Calculated properties

carbon replacing one host atom in the outermost plane of the molybdenum (110) surface, C relaxes off the site | rev-vdW-DF2 | C height above the topmost atoms of the clean surface -0.70 Å | off-centre displacement of the carbon atom 1.08 Å | r(C–nearest Mo) 2.10 Å | Bader effective charge of C -1.21 e | maximum displacement of the host atoms 0.19 Å
transition state for diffusion of C into the Si-terminated tetragonal WSi2(112) surface, 1.2 C atoms/nm², between its most stable site up to 2.15 Å deep and that 2.15 to 4.3 Å deep | rev-vdW-DF2 (remark: the saddle leads to a state with a displaced host atom) | C height above the topmost atoms of the clean surface -2.98 Å | r(C–nearest Si) 1.83 Å | r(C–nearest W) 2.26 Å | Bader effective charge of C -1.96 e
C substituting for one Ir atom at a depth of 3.5 Å in Si-terminated IrSi(011), axes b < a < c, C relaxes off the site | rev-vdW-DF2 (remark: a whole plane shifted sideways, so it may depend on the slab's size) | C height above the topmost atoms of the clean surface -3.70 Å | off-centre displacement of the carbon atom 0.95 Å | r(C–nearest Si) 1.88 Å | r(C–nearest Ir) 2.19 Å | Bader effective charge of C -2.26 e | maximum displacement of the host atoms 1.11 Å
subsurface interstitial C under the Al/Co-terminated CoAl(110) surface, 1.5 C atoms/nm², most stable site up to 2.15 Å deep | rev-vdW-DF2 | C height above the topmost atoms of the clean surface -0.90 Å | r(C–nearest Co) 1.85 Å | r(C–nearest Al) 1.99 Å | Bader effective charge of C -1.51 e
C in place of one Ti atom in the top plane of the Si/Ti-terminated C54-TiSi2(131) surface, axes a < b < c, C relaxes off the site | rev-vdW-DF2 (remark: metastable, as the impurity lies lower away from the site) | C height above the topmost atoms of the clean surface -0.79 Å | off-centre displacement of the carbon atom 1.23 Å | r(C–nearest Si) 1.85 Å | r(C–nearest Ti) 2.20 Å | Bader effective charge of C -2.16 e | maximum displacement of the host atoms 0.53 Å
single C_Si defect in the first atomic layer of Co/Si-terminated CoSi(100) | rev-vdW-DF2 | C height above the topmost atoms of the clean surface -0.41 Å | off-centre displacement of the carbon atom 0.59 Å | r(C–nearest Co) 1.87 Å | Bader effective charge of C -0.75 e | maximum displacement of the host atoms 0.46 Å
subsurface interstitial C under the stepped Ir(211) surface, 1.4 C atoms/nm², most stable site up to 2.15 Å deep | rev-vdW-DF2 | C height above the topmost atoms of the clean surface -0.72 Å | r(C–nearest Ir) 1.85 Å | Bader effective charge of C -0.38 e
transition state for diffusion of C into the Ru/Si-terminated CsCl-type RuSi(110) surface, 1.4 C atoms/nm², between its most stable site up to 2.15 Å deep and that 2.15 to 4.3 Å deep | rev-vdW-DF2 | C height above the topmost atoms of the clean surface -2.76 Å | r(C–nearest Si) 1.80 Å | r(C–nearest Ru) 1.91 Å | Bader effective charge of C -1.37 e
C in place of one Ni atom in the top plane of the ferromagnetic Ni(111) surface, C relaxes off the site | rev-vdW-DF2 | C height above the topmost atoms of the clean surface -0.78 Å | off-centre displacement of the carbon atom 1.56 Å | r(C–nearest Ni) 1.81 Å | Bader effective charge of C -0.62 e | change in the slab's magnetic moment -3.0 μB | maximum displacement of the host atoms 0.16 Å
C(ads) on the Si-terminated (111) face of CoSi$_2$, 2.0 C atoms/nm², most stable site | rev-vdW-DF2 | C height above the topmost atoms of the clean surface 0.19 Å | r(C–nearest Si) 1.86 Å | r(C–nearest Co) 1.94 Å | Bader effective charge of C -1.95 e
interstitial carbon just below the aluminum-terminated (100) surface of RuAl, 1.4 C atoms/nm², most stable site 2.15 to 4.3 Å deep | rev-vdW-DF2 | C height above the topmost atoms of the clean surface -4.24 Å | r(C–nearest Al) 1.92 Å | r(C–nearest Ru) 2.04 Å | Bader effective charge of C -1.51 e
Ni/Si-terminated NiSi(111) with one Ni atom 1.7 Å below the surface replaced by C, axes b < a < c, C relaxes off the site | rev-vdW-DF2 | C height above the topmost atoms of the clean surface 0.31 Å | off-centre displacement of the carbon atom 2.07 Å | r(C–nearest Si) 1.80 Å | Bader effective charge of C -2.26 e | maximum displacement of the host atoms 0.60 Å
Al$_3$Sc(111) slab with one C atom substituted at the Sc site 2.6 Å below its Al/Sc-terminated surface, C relaxes off the site | rev-vdW-DF2 | C height above the topmost atoms of the clean surface -1.34 Å | off-centre displacement of the carbon atom 2.07 Å | r(C–nearest Al) 2.00 Å | r(C–nearest Sc) 2.12 Å | Bader effective charge of C -2.87 e | maximum displacement of the host atoms 0.35 Å
interstitial C atom beneath the Rh(110) surface, 1.6 C atoms/nm², most stable site 2.15 to 4.3 Å deep | rev-vdW-DF2 | C height above the topmost atoms of the clean surface -3.87 Å | r(C–nearest Rh) 1.99 Å | Bader effective charge of C -0.50 e
C in-diffusion saddle point at the (110)-oriented Nb surface, 1.6 C atoms/nm², between its most stable site on the surface and that up to 2.15 Å deep | rev-vdW-DF2 | C height above the topmost atoms of the clean surface -0.32 Å | r(C–nearest Nb) 2.04 Å | Bader effective charge of C -1.50 e
transition state for diffusion of C into the Al-terminated θ-CuAl2(001) surface, 1.4 C atoms/nm², between its most stable site on the surface and that up to 2.15 Å deep | rev-vdW-DF2 | C height above the topmost atoms of the clean surface 0.68 Å | r(C–nearest Al) 1.92 Å | r(C–nearest Cu) 1.98 Å | Bader effective charge of C -1.79 e